crystal; case; functional; remark; result
thermal ALD of NiSi on Ni/Si-terminated NiSi(111) from NiCp2, then SiH4, then H2; doses: 10 Pa for 2 s then 100 Pa for 10 s then 100 Pa for 10 s, with 5 s purges; a mean-field microkinetic model on rev-vdW-DF2 (worse than guessing on published processes); "this model missed its lab check; the model has no sink for the precursor's carbon, so any that stays limits growth; no growth of NiSi; that may be false, as this functional puts deposition too far uphill"; "net Ni GPC at 100 °C 0.00 atoms/nm²; net Si GPC at 100 °C 0.00 atoms/nm²"
AB-type Ni-on-Ni(111) thermal ALD (A = Ni(acac)2, B = HCOOH); doses: 10 Pa for 2 s then 100 Pa for 10 s, with 5 s purges, acac: acetylacetonate; a mean-field microkinetic model on r2SCAN+rVV10//rev-vdW-DF2 (worse than guessing on published processes); "this model missed its lab check; the model has no sink for the precursor's carbon, so any that stays limits growth; self-limited growth, with solid C favoured"; "net Ni GPC at 300 °C 1.6 atoms/nm²; net Ni GPC at 400 °C 1.7 atoms/nm²"